First-principles data

## NaYbS$_2$ (R$\bar{3}$m, no. 166)
r²SCAN+D4 results
Yb spin moment: 0.77 μB

## KYbSiS4 (P21)
DFT (LDA) results
Yb spin moment: 0.43 μB